DFT results

Q: What does PBEsol+DMFT give for TiWO4 [C2/m, No. 12] (in the TiVO4 lattice)?
A: The largest screened d-shell local moment in the paramagnetic phase is 0.116 Bohr magnetons, the largest instantaneous d-shell magnetic moment is 1.277 Bohr magnetons and the mass enhancement m*/m is 1.096.

Q: What does PBEsol+DMFT give for Fe3AlGe2 [P6/mmm, No. 191]?
A: The largest screened d-shell local moment in the paramagnetic phase is 1.069 Bohr magnetons, the largest instantaneous d-shell magnetic moment is 1.936 Bohr magnetons and the mass enhancement m*/m is 2.709.

Task: estimate the PBEsol+DMFT result for orthorhombic LaTiO3 [Pnma] (+4.5% shear strain between [010] and [001]).
Answer: largest screened d-shell local moment in the paramagnetic phase 0.451 Bohr magnetons, largest instantaneous d-shell magnetic moment 1.352 Bohr magnetons and mass enhancement m*/m 1.855

Q: What does PBEsol+DMFT give for Cu4As6N12O [I-43m, No. 217]?
A: The largest screened d-shell local moment in the paramagnetic phase is 0.920 Bohr magnetons and the largest instantaneous d-shell magnetic moment is 0.972 Bohr magnetons.

Task: estimate the PBEsol+DMFT result for MoTlOCl4 [C2, No. 5] (+3% uniaxial strain parallel to [001]).
Answer: largest screened d-shell local moment in the paramagnetic phase 0.901 Bohr magnetons and largest instantaneous d-shell magnetic moment 1.717 Bohr magnetons

Task: estimate the PBEsol+DMFT result for Cr2TiVN4 [Cm, No. 8] (in the Cr2TiNbN4 lattice).
Answer: largest screened d-shell local moment in the paramagnetic phase 2.753 Bohr magnetons and largest instantaneous d-shell magnetic moment 2.996 Bohr magnetons

Q: What does PBEsol+DMFT give for CsMnFeO6 [P-31m, No. 162] (remark: not the ground state)?
A: The largest screened d-shell local moment in the paramagnetic phase is 2.055 Bohr magnetons and the largest instantaneous d-shell magnetic moment is 2.588 Bohr magnetons.

Q: What does PBEsol+DMFT give for MnCoSi [Cm, No. 8] (remark: not the ground state)?
A: The largest screened d-shell local moment in the paramagnetic phase is 2.846 Bohr magnetons and the largest instantaneous d-shell magnetic moment is 3.149 Bohr magnetons.

Task: estimate the PBEsol+DMFT result for Pd3NiSn2Sb6 [R-3].
Answer: largest screened d-shell local moment in the paramagnetic phase 0.000 Bohr magnetons, largest instantaneous d-shell magnetic moment 0.994 Bohr magnetons and mass enhancement m*/m 1.018

Task: estimate the PBEsol+DMFT result for Mn4Co2SiGe [P-4m2, No. 115].
Answer: largest screened d-shell local moment in the paramagnetic phase 2.828 Bohr magnetons and largest instantaneous d-shell magnetic moment 3.139 Bohr magnetons

Task: estimate the PBEsol+DMFT result for YMnSb2 [P4/nmm, No. 129].
Answer: largest screened d-shell local moment in the paramagnetic phase 3.422 Bohr magnetons and largest instantaneous d-shell magnetic moment 3.586 Bohr magnetons

Q: What does PBEsol+DMFT give for ScCu7O12 [Im-3, No. 204] (in the YCu7O12 lattice)?
A: The largest screened d-shell local moment in the paramagnetic phase is 0.162 Bohr magnetons, the largest instantaneous d-shell magnetic moment is 0.992 Bohr magnetons and the mass enhancement m*/m is 1.364.

Task: estimate the PBEsol+DMFT result for CrAu5 [Cmmm, No. 65] (-3.6% uniaxial strain parallel to [010]).
Answer: largest screened d-shell local moment in the paramagnetic phase 4.438 Bohr magnetons and largest instantaneous d-shell magnetic moment 4.505 Bohr magnetons

Task: estimate the PBEsol+DMFT result for CoPtPd2 [I-4m2].
Answer: largest screened d-shell local moment in the paramagnetic phase 1.876 Bohr magnetons and largest instantaneous d-shell magnetic moment 2.008 Bohr magnetons

Task: estimate the PBEsol+DMFT result for Nb3W5 [Im-3m, No. 229].
Answer: largest screened d-shell local moment in the paramagnetic phase 0.033 Bohr magnetons, largest instantaneous d-shell magnetic moment 1.699 Bohr magnetons and mass enhancement m*/m 1.024

Q: What does PBEsol+DMFT give for Hf6VCrMn8 [I4/mmm] (on the lattice of Ti6VCrMn8)?
A: The largest screened d-shell local moment in the paramagnetic phase is 0.284 Bohr magnetons, the largest instantaneous d-shell magnetic moment is 1.947 Bohr magnetons and the mass enhancement m*/m is 1.311.

Task: estimate the PBEsol+DMFT result for Ta12FeOs3 [I4/mmm].
Answer: largest screened d-shell local moment in the paramagnetic phase 0.721 Bohr magnetons, largest instantaneous d-shell magnetic moment 1.907 Bohr magnetons and mass enhancement m*/m 1.242

Task: estimate the PBEsol+DMFT result for ZrMnIr [Imma, No. 74].
Answer: largest screened d-shell local moment in the paramagnetic phase 1.851 Bohr magnetons, largest instantaneous d-shell magnetic moment 2.637 Bohr magnetons and mass enhancement m*/m 2.973

Task: estimate the PBEsol+DMFT result for NiCu2 [C2/m, No. 12] (under 16 GPa).
Answer: largest screened d-shell local moment in the paramagnetic phase 0.157 Bohr magnetons, largest instantaneous d-shell magnetic moment 0.977 Bohr magnetons and mass enhancement m*/m 1.552

Task: estimate the PBEsol+DMFT result for SrMnBi2 [I-4m2, No. 119] (under 6 GPa).
Answer: largest screened d-shell local moment in the paramagnetic phase 4.559 Bohr magnetons and largest instantaneous d-shell magnetic moment 4.612 Bohr magnetons

Q: What does PBEsol+DMFT give for TiCuAgF8 [P3m1, No. 156]?
A: The largest screened d-shell local moment in the paramagnetic phase is 0.983 Bohr magnetons, the largest instantaneous d-shell magnetic moment is 0.994 Bohr magnetons and the mass enhancement m*/m is 1.000.

Q: What does PBEsol+DMFT give for B2 RuAl?
A: The largest screened d-shell local moment in the paramagnetic phase is 0.136 Bohr magnetons, the largest instantaneous d-shell magnetic moment is 1.406 Bohr magnetons and the mass enhancement m*/m is 1.202.

Task: estimate the PBEsol+DMFT result for Ta3NbW2Pt2 [Pmm2, No. 25].
Answer: largest screened d-shell local moment in the paramagnetic phase 0.092 Bohr magnetons, largest instantaneous d-shell magnetic moment 1.727 Bohr magnetons and mass enhancement m*/m 1.020

Q: What does PBEsol+DMFT give for BaNiO3 [P63mc, No. 186]?
A: The largest screened d-shell local moment in the paramagnetic phase is 0.000 Bohr magnetons and the largest instantaneous d-shell magnetic moment is 1.181 Bohr magnetons.

Q: What does PBEsol+DMFT give for BaMn2Ge2 [I4/mmm, No. 139]?
A: The largest screened d-shell local moment in the paramagnetic phase is 2.484 Bohr magnetons and the largest instantaneous d-shell magnetic moment is 2.964 Bohr magnetons.

Q: What does PBEsol+DMFT give for Ag7Co3 [C2/m, No. 12]?
A: The largest screened d-shell local moment in the paramagnetic phase is 1.512 Bohr magnetons, the largest instantaneous d-shell magnetic moment is 1.824 Bohr magnetons and the mass enhancement m*/m is 6.181.

Q: What does PBEsol+DMFT give for V2SSe3 [Pmn21]?
A: The largest screened d-shell local moment in the paramagnetic phase is 0.690 Bohr magnetons, the largest instantaneous d-shell magnetic moment is 1.923 Bohr magnetons and the mass enhancement m*/m is 1.641.

Task: estimate the PBEsol+DMFT result for PbMoSe4 [P-1, No. 2].
Answer: largest screened d-shell local moment in the paramagnetic phase 0.129 Bohr magnetons, largest instantaneous d-shell magnetic moment 1.754 Bohr magnetons and mass enhancement m*/m 1.151

Task: estimate the PBEsol+DMFT result for μ-Nb6Co7 (under 20 GPa).
Answer: largest screened d-shell local moment in the paramagnetic phase 0.382 Bohr magnetons, largest instantaneous d-shell magnetic moment 1.742 Bohr magnetons and mass enhancement m*/m 1.311

Q: What does PBEsol+DMFT give for Cd2Mn2SSe3 [P1, No. 1]?
A: The largest screened d-shell local moment in the paramagnetic phase is 4.819 Bohr magnetons and the largest instantaneous d-shell magnetic moment is 4.837 Bohr magnetons.

Task: estimate the PBEsol+DMFT result for TaRhCoZn [F-43m].
Answer: largest screened d-shell local moment in the paramagnetic phase 0.441 Bohr magnetons, largest instantaneous d-shell magnetic moment 1.457 Bohr magnetons and mass enhancement m*/m 1.501

Q: What does PBEsol+DMFT give for BaTiSe3 [P63/mmc, No. 194]?
A: The largest screened d-shell local moment in the paramagnetic phase is 0.065 Bohr magnetons, the largest instantaneous d-shell magnetic moment is 1.469 Bohr magnetons and the mass enhancement m*/m is 1.054.